Ti4Nb4Zn (I4/mmm), (100) surface, 9.4 Å film by GGA-PBEsol -> surface energy 2.30 J/m2
YPd₄Sb₂ (P4₂/mnm, no. 136) by SevenNet-0 (machine-learned potential) -> elastic constant C44 28.48 GPa, Poisson's ratio (Hill average) 0.402, longitudinal speed of sound in a polycrystal 4.082 km/s, transverse speed of sound in a polycrystal 1.650 km/s, elastic Debye temperature 206.7 K
Au₃In₃Sb (0001) (R3̄, no. 148), 11.2 Å thick by r²SCAN -> mean distance to the nearest neighbour 2.802 Å, distance between the film's outermost nuclei 9.158 Å, shortest distance between two atoms 2.776 Å
BaAuSn3 (I4mm), (100) surface, 7.5 Å film by HSE06 (remark: doubtful: it includes the strain energy of another functional's geometry) -> surface energy 0.51 J/m2
strontium arsenide (Immm, no. 71) by GGA-PBEsol -> lowest optical phonon at the zone centre (negative if imaginary) 66.93 cm⁻¹
α-tin (Fd3̄m, no. 227), substitutional Cr dopant, 1/32 substitution by BEEF-vdW (remark: doubtful) -> spin polarisation near the Fermi level 21.61 %, net spin moment of the cell 3.01 μB
Y₂InN (Cmcm, no. 63) by mBEEF -> density of states within about 0.2 eV of the Fermi level 0.688 states/eV per atom
SrCa₂Ga₂ (101) (P4/mbm, no. 127), 7.7 Å thick by BLYP (remark: doubtful) -> density of states within about 0.2 eV of the Fermi level 0.672 states/eV per atom
BaPtGa₃ (C2/c, no. 15) by r²SCAN+SOC -> density of states within about 0.4 eV of the Fermi level 0.413 states/eV per atom
BaSnBi₂, slab model of the (001) surface, about 9 Å thick, orientation given in the ordered crystal's axes, with arsenic in place of the outermost bismuth by GGA-PBEsol (remark: doubtful: the cells may differ in a second way, such as a distortion that only some of them made, so their differences needn't come from the stated change) -> height between the outermost atoms 6.578 Å
dihafnium silicide (I4/mcm, no. 140), Hf-site Pb, 1/16 substitution by rev-vdW-DF2 (remark: doubtful: it includes the strain energy of another functional's geometry) -> substitution energy 2.41 eV
MnPt₄Ni₅ (101) (P4/m, no. 83), 9.2 Å thick by EV93 -> work function 4.20 eV